Simulation summary

Li migration by the interstitial mechanism in TiB2 [P6/mmm] was studied in optB86b-vdW on r2SCAN geometries (remark: not checked against measurements; may not be converged with the cell's size), where its dissolution energy of Li at the rate-limiting saddle point (reference: bulk lithium) equals 6.54 eV.
Within optB86b-vdW on r2SCAN geometries, Li migration by the interstitial mechanism in Nb [Im-3m] (remark: not checked against measurements) is found to have a dissolution energy of Li at the rate-limiting saddle point (reference: bulk lithium) of 3.54 eV.